Tb(HSeO<sub>3</sub>)(SeO<sub>3</sub>)·2H<sub>2</sub>O (No. 19) | HSE06 (remark: 4f levels left out) | theoretical lowest direct bandgap: 6.26 eV
SrYON (No. 57) | HSE06 | theoretical lowest direct bandgap: 2.29 eV | theoretical E<sub>g</sub> (with SOC): 2.29 eV